Simulation summary

compound & case & method & remark & result \\
\hline
Cp adsorbed on Co/Si-terminated CoSi(100) & - & optB88-vdW//rev-vdW-DF2 & the same calculation in rev-vdW-DF2 missed its lab check & formation energy referenced to gas-phase CH4 and H2 4.78 eV \\
CH3NCHC(CH2)O adsorbed on Ni/Si-terminated NiSi(010) (axes b < a < c) & - & rev-vdW-DF2 & this method missed its lab check & formation energy ΔEf with respect to gaseous CH4, H2O, NH3 and H2 2.70 eV \\
CF3C(O)2CHC(CF3)O adsorbed on Ir(111) & - & r2SCAN+rVV10//rev-vdW-DF2 & the same calculation in rev-vdW-DF2 missed its lab check & formation energy ΔEf with respect to gaseous H2O, CH4, HF and H2 9.47 eV \\
H interstitial in an amorphous In-Ga mixed oxide (In:Ga = 3:1 by moles of metal) & mean over 21 sites with 2 In around the site, Fermi level at the conduction band minimum, against ½H2 & HSE06 & a learned potential made the glass; not checked against measurements; some of its traps are shallow in r2SCAN, and may ionise in a larger cell & DFE in charge state -1 (hydride only in charge state -1) 1.51 eV \\
AlCp adsorbed on Al-terminated γ-TiAl(110) & - & RPBE//rev-vdW-DF2 & the same calculation in rev-vdW-DF2 missed its lab check & formation energy (against AlCp(g)) -1.39 eV; E_form (ref. Al(s), CH4(g), H2(g)) 5.83 eV \\
H interstitial near the amorphous Al2O3/amorphous SiO2 interface & amorphous SiO2 layer, 0.3 Å away from interface 2, bonded to 1 oxygen when the charge is +1 and to 1 aluminum when it is -1, Fermi level at the top of the valence band of amorphous Al2O3, with respect to H2 molecules & r2SCAN & one site in one model; the H stays a proton, with its electrons on the stack's own atoms; not checked against measurements & E_f (q = 0) 1.89 eV \\
CF2C(O)CC(O)O* on Cu(111) & - & RPBE//rev-vdW-DF2 & the same calculation in rev-vdW-DF2 missed its lab check & formation energy ΔEf with respect to gaseous H2O, CH4, HF and H2 11.42 eV \\
SiClN(CH3)2(ads) on TiSi2(021) (C49 structure, Si termination, a < c < b) & - & r2SCAN+rVV10//rev-vdW-DF2 & the same calculation in rev-vdW-DF2 missed its lab check & formation energy against CH4(g), NH3(g), SiH4(g), HCl(g) and H2(g) -0.33 eV \\
H interstitial in amorphous In-Ga-Zn-O (In:Ga:Zn = 1:2:1) & mean over sites, Fermi level at the conduction band minimum, against ½H2 & DD-PBE0 & a learned potential made the glass; not checked against measurements & E_f (q = +1) -0.04 eV; DFE in charge state -1 (hydride only in charge state -1) 0.38 eV \\
Ni(cyclo[CCHCHCHCH])(CH2CHCH2) adsorbed on Si-terminated NiSi2(111) & - & rev-vdW-DF2 & this method missed its lab check & E_form (ref. Ni(s), CH4(g), H2(g)) 7.74 eV \\
Mo(OH)Cl4* on Mo(321) & - & RPBE//rev-vdW-DF2 & the same calculation in rev-vdW-DF2 missed its lab check; some starts fell apart, so it may be short-lived & formation energy w.r.t. Mo(s) + HCl(g) + H2O(g) + H2(g) -5.02 eV \\
Rh(CH3CH(CH2)CH3)Cl2* on Al–Rh-terminated RhAl(110) & - & optB88-vdW//rev-vdW-DF2 & the same calculation in rev-vdW-DF2 missed its lab check & formation energy w.r.t. Rh(s) + CH4(g) + HCl(g) + H2(g) 0.62 eV \\
N_O defect in melt-quenched amorphous InGaZnO4 (quench rate: 3 K/ps) & O site originally coordinated by Ga (1.84 Å) and two In (2.06, 2.12 Å), EF at the CBM, referenced to ½N2 and ½O2 & HSE06 & a learned potential made the glass; not checked against measurements, and a related check on crystals missed; a single hole may be bound too weakly; one site in one model & E_f (q = 0) 4.57 eV \\
CH3CHCHCH2* on Rh(111) & - & r2SCAN+rVV10//rev-vdW-DF2 & the same calculation in rev-vdW-DF2 missed its lab check; the slab's lower magnetic state isn't used & formation energy referenced to gas-phase CH4 and H2 2.29 eV \\
CH adsorbed on Si-terminated PtSi(011) (axes b < a < c) & - & optB88-vdW//rev-vdW-DF2 & the same calculation in rev-vdW-DF2 missed its lab check; the surface itself rearranges & formation energy referenced to gas-phase CH4 and H2 2.01 eV \\
adsorbed CH2OH on Si-terminated TaSi2(10-12) & - & r2SCAN+rVV10//rev-vdW-DF2 & the same calculation in rev-vdW-DF2 missed its lab check & formation energy relative to CH4(g), H2O(g) and H2(g) 0.61 eV \\
interstitial O2 in an amorphous In–Ga–Zn oxide with atomic ratio In:Ga:Zn = 3:1:2 & void-edge site that at charge 0 holds triplet O2 bound end-on to Zn, O–Zn = 2.45 Å, distal O not bonded to a metal, Fermi energy at the conduction band bottom, O2 gas as reference & DD-PBE0 & a learned potential made the glass; not checked against measurements, and a related check on crystals missed; without dispersion; one site in one model; includes a lasting rearrangement of the glass & E_f (q = -1) 0.62 eV \\
N(CH3)2 on Al/Sc-terminated Al3Sc(111) & - & RPBE//rev-vdW-DF2 & the same calculation in rev-vdW-DF2 missed its lab check & formation energy relative to CH4(g), NH3(g) and H2(g) 2.19 eV \\
SiCl2CH3–ScSi(010) adsorption system (scandium/silicon surface termination, Miller indices in the c < a < b setting) & - & RPBE//rev-vdW-DF2 & the same calculation in rev-vdW-DF2 missed its lab check; the program warned about an electronic state; some starts fell apart, so it may be short-lived & formation energy ΔEf with respect to gaseous CH4, SiH4, HCl and H2 -2.34 eV \\
O interstitial in an amorphous In-Zn mixed oxide (In:Zn = 1:3 by moles of metal) & at a site where it rests at charge 0 as a peroxide ion, with O bonded to Zn at 1.95 Å, In at 2.21 Å, and O bonded to Zn at 1.95 Å, Zn at 2.06 Å, Fermi level at the conduction band minimum, against ½O2 & HISS & a learned potential made the glass; not checked against measurements, and a related check on crystals missed; one site in one model; includes a lasting rearrangement of the glass & E_f (q = -2) -1.19 eV \\
O interstitial in amorphous In-Ga-Zn-O (In:Ga:Zn = 2:1:1) & site with a peroxide configuration at q = 0, one O bonded to two In (2.12, 2.22 Å), the other to Zn (2.01 Å) and In (2.16 Å), EF at the CBM, referenced to ½O2 & DD-PBE0 & a learned potential made the glass; not checked against measurements, and a related check on crystals missed; a single hole may be bound too weakly; one site in one model & E_f (q = -1) 0.45 eV \\
adsorbed CH3CH2CH2C on Si-terminated NbSi2(10-12) & - & r2SCAN+rVV10//rev-vdW-DF2 & the same calculation in rev-vdW-DF2 missed its lab check & formation energy referenced to gas-phase CH4 and H2 2.78 eV \\
substitutional N on the O site in amorphous In-Zn-O (In:Zn = 1:5) & former O site (4 × Zn, originally 1.93, 1.99, 2.04, 2.07 Å), EF at CB edge, vs. 1/2 N2 and 1/2 O2 & DD-PBE0 & a learned potential made the glass; not checked against measurements, and a related check on crystals missed; one site in one model & E_f (q = +1) 5.29 eV; E_f (q = -1) 4.17 eV \\
Mo(CH3NCH2)(N(CH3)2) adsorbed on Mo/N-terminated β-Mo2N(001) & - & r2SCAN+rVV10//rev-vdW-DF2 & the same calculation in rev-vdW-DF2 missed its lab check & formation energy w.r.t. Mo(s) + CH4(g) + NH3(g) + H2(g) 2.67 eV \\
CH3CHCHC adsorbed on Ru(10-11) & - & optB88-vdW//rev-vdW-DF2 & the same calculation in rev-vdW-DF2 missed its lab check & formation energy referenced to gas-phase CH4 and H2 2.37 eV \\
CCHNC* on Ni(111) & - & RPBE//rev-vdW-DF2 & the same calculation in rev-vdW-DF2 missed its lab check & formation energy relative to CH4(g), NH3(g) and H2(g) 5.96 eV \\
CH3C(CH2)CH2 adsorbed on W(110) & - & rev-vdW-DF2 & this method missed its lab check & formation energy referenced to gas-phase CH4 and H2 1.42 eV \\
interstitial Cl in amorphous In-Ga-Zn oxide (In:Ga:Zn = 10:1:1) & mean over sites, Fermi level at the conduction band minimum, against ½Cl2 & r2SCAN & a learned potential made the glass; not checked against measurements & E_f (q = -1) -0.67 eV \\
H interstitial in amorphous In-Ga-Zn-O (In:Ga:Zn = 1:1:4) & mean over sites, Fermi level at the conduction band minimum, against ½H2 & HSE06 & a learned potential made the glass; not checked against measurements & E_f (q = +1) -0.64 eV; DFE in charge state -1 (hydride only in charge state -1) 0.97 eV \\
atomic H adsorbed on Si-terminated hexagonal MoSi2(10-11) & - & RPBE//rev-vdW-DF2 & the same calculation in rev-vdW-DF2 missed its lab check & E_form (ref. H2(g)) -0.31 eV \\
interstitial O2 molecule in a-GaZnO with Ga:Zn = 5:1 & adjacent to a void, where the charge 0 state is a triplet O2 molecule with no metal bound to either O, Fermi energy at the conduction band edge, relative to gaseous O2 & DD-PBE0 & a learned potential made the glass; not checked against measurements, and a related check on crystals missed; without dispersion; one site in one model & E_f (q = 0) 1.04 eV; E_f (q = -1) -0.48 eV; E_f (q = -2) -1.91 eV \\
CH2CCH adsorbed on N/Ti-terminated TiN(100) & - & r2SCAN+rVV10//rev-vdW-DF2 & the same calculation in rev-vdW-DF2 missed its lab check & formation energy referenced to gas-phase CH4 and H2 4.38 eV \\